First-principles data

| Formula | Symmetry | Functional | Formation energy per atom [eV per atom] |
|---|---|---|---|
| orthorhombic Fe2Zn intermetallic | Cmcm | r2SCAN | 0.0 |
| triclinic C11H11NO6 | P-1 | r2SCAN+rVV10 | -0.4 |
| rhombohedral manganese nickel arsenide (Mn2Ni3As) | R-3m | r2SCAN | -0.3 |
| orthorhombic ZnAl5 intermetallic | Amm2 | r2SCAN | 0.1 |